Computed values

RPA@r2SCAN predicts that monoclinic WNbS₄ [No. 10] (remark: doubtful: the cell and its end members may not have kept one structure) has an energy relative to the composition-weighted average of NbS₂ and WS₂ in their P-3m1 forms of 3.764 meV/atom.